First-principles data

According to a collision-limit estimate on r²SCAN-D4//PBE0-D3(BJ), the gas-phase reaction Zr(OMe)4(thf) → Zr(OMe)4 + THF (thf: tetrahydrofuran) (remark: not checked against measurements) has an upper-limit estimate of log10(k$_∞$ / s⁻¹) at T = 200 °C of 12.7. According to a collision-limit estimate on PBE0-D3(BJ), the gas-phase reaction Nb(vinyl)F4 → NbF4 + vinyl (remark: not checked against measurements) has an upper-limit estimate of log10(k$_∞$ / s⁻¹) at T = 200 °C of -9.3, an upper-limit estimate of log10(k$_∞$ / s⁻¹) at T = 300 °C of -4.4 and an upper-limit estimate of log10(k$_∞$ / s⁻¹) at T = 400 °C of -0.9. At the a collision-limit estimate on r²SCAN-D4//PBE0-D3(BJ) level, the gas-phase reaction SeCl(OH) → SeCl + OH (remark: not checked against measurements) shows an upper-limit estimate of log10(k$_∞$ / s⁻¹) at T = 200 °C of -12.5, an upper-limit estimate of log10(k$_∞$ / s⁻¹) at T = 300 °C of -7.4 and an upper-limit estimate of log10(k$_∞$ / s⁻¹) at T = 400 °C of -3.8. At the a collision-limit estimate on ωB97M-V//PBE0-D3(BJ) level, the gas-phase reaction LaCp3(PH3) → LaCp3 + PH3 (remark: not checked against measurements) shows an upper-limit estimate of log10(k$_∞$ / s⁻¹) at T = 200 °C of 12.0 and an upper-limit estimate of log10(k$_∞$ / s⁻¹) at T = 300 °C of 12.9. According to a collision-limit estimate on r²SCAN-D4//PBE0-D3(BJ), the gas-phase reaction HfCl3(OMe) → HfCl2(OMe) + Cl (remark: not checked against measurements) has an upper-limit estimate of log10(k$_∞$ / s⁻¹) at T = 200 °C of -38.3, an upper-limit estimate of log10(k$_∞$ / s⁻¹) at T = 300 °C of -28.5 and an upper-limit estimate of log10(k$_∞$ / s⁻¹) at T = 400 °C of -21.6. At the a collision-limit estimate on r²SCAN-D4//PBE0-D3(BJ) level, the gas-phase reaction GaF3(OMe2) → GaF3 + Me2O (remark: not checked against measurements) shows an upper-limit estimate of log10(k$_∞$ / s⁻¹) at T = 200 °C of 3.6, an upper-limit estimate of log10(k$_∞$ / s⁻¹) at T = 300 °C of 6.0 and an upper-limit estimate of log10(k$_∞$ / s⁻¹) at T = 400 °C of 7.7. According to a collision-limit estimate on r²SCAN-D4//PBE0-D3(BJ), the gas-phase reaction [AlH2(SMe)]2 → 2 AlH2(SMe) (remark: not checked against measurements) has an upper-limit estimate of log10(k$_∞$ / s⁻¹) at T = 200 °C of -1.5, an upper-limit estimate of log10(k$_∞$ / s⁻¹) at T = 300 °C of 2.2 and an upper-limit estimate of log10(k$_∞$ / s⁻¹) at T = 400 °C of 4.7. According to a collision-limit estimate on PBE0-D3(BJ), the gas-phase reaction TiCl3(OEt) → TiCl3 + OEt (remark: not checked against measurements) has an upper-limit estimate of log10(k$_∞$ / s⁻¹) at T = 200 °C of -22.3, an upper-limit estimate of log10(k$_∞$ / s⁻¹) at T = 300 °C of -15.0 and an upper-limit estimate of log10(k$_∞$ / s⁻¹) at T = 400 °C of -9.9. According to a collision-limit estimate on PBE0-D3(BJ), the gas-phase reaction GeF4(SMe2) → GeF4 + Me2S (remark: not checked against measurements; at the collision or kT/h limit) has an upper-limit estimate of log10(k$_∞$ / s⁻¹) at T = 300 °C of 13.1. At the a collision-limit estimate on CCSD(T)//PBE0-D3(BJ) level, the gas-phase reaction Si(GeH3)Cl3 → SiCl3 + GeH3 (remark: not checked against measurements) shows an upper-limit estimate of log10(k$_∞$ / s⁻¹) at T = 200 °C of -15.9, an upper-limit estimate of log10(k$_∞$ / s⁻¹) at T = 300 °C of -9.9 and an upper-limit estimate of log10(k$_∞$ / s⁻¹) at T = 400 °C of -5.7. According to a collision-limit estimate on ωB97M-V//PBE0-D3(BJ), the gas-phase reaction BH2(NMe2) → BH2 + NMe2 (remark: not checked against measurements) has an upper-limit estimate of log10(k$_∞$ / s⁻¹) at T = 200 °C of -42.1, an upper-limit estimate of log10(k$_∞$ / s⁻¹) at T = 300 °C of -31.3 and an upper-limit estimate of log10(k$_∞$ / s⁻¹) at T = 400 °C of -23.8. At the a collision-limit estimate on r²SCAN-D4//PBE0-D3(BJ) level, the gas-phase reaction ZrEt(OMe)3 → ZrEt(OMe)2 + OMe (remark: not checked against measurements) shows an upper-limit estimate of log10(k$_∞$ / s⁻¹) at T = 200 °C of -32.2, an upper-limit estimate of log10(k$_∞$ / s⁻¹) at T = 300 °C of -23.2 and an upper-limit estimate of log10(k$_∞$ / s⁻¹) at T = 400 °C of -16.9.